crystal & space group & case & functional & remark & heat of formation [eV atom⁻¹] & measured \\
\hline
KBiHf2O6 & Amm2 & - & DFT (r2SCAN) & - & -2.98 & - \\
Mg$_{5}$Co$_{9}$Sb$_{7}$ & P$\bar{6}$ & - & DFT (PBEsol) & - & -0.07 & - \\
Si$_{2}$CO$_{6}$ & C2 & - & DFT (LDA) & - & -2.39 & - \\
SnGeTe$_{4}$ & Cmc2$_{1}$ & - & DFT (PBE) & doubtful: it includes the strain energy of another functional's geometry & -0.05 & - \\
GeSc$_{2}$SeTe$_{3}$ & Imm2 & - & DFT (PBE) & - & -0.97 & - \\
TaNbN$_{2}$ & P$\bar{6}$ & - & DFT (PBE) & - & -1.17 & - \\
In$_{2}$AlGaO$_{6}$ & Cm & - & DFT (PBE) & - & -1.88 & - \\
ZrAlN & P31m & - & MACE-MPA-0 (machine-learned potential) & - & -0.81 & - \\
AuZn$_{3}$ & R$\bar{3}$m & - & SCAN & doubtful: it includes the strain energy of another functional's geometry & -0.02 & AuZn3 (Pm-3n): formation enthalpy -93.8 kJ/mol (298 K) \\
V$_{6}$PN$_{2}$ & P$\bar{3}$1m & P$\bar{3}$1m chemical order, 33% hetero-pairs & PET-OMat-S (machine-learned potential) & - & -0.71 & - \\
HfZrN$_{2}$ & P4/mmm & - & DFT (r2SCAN) & - & -1.98 & - \\
TaReSe4 & P-6m2 & - & PET-OMat-S (machine-learned potential) & doubtful: it includes the strain energy of another functional's geometry & -0.46 & - \\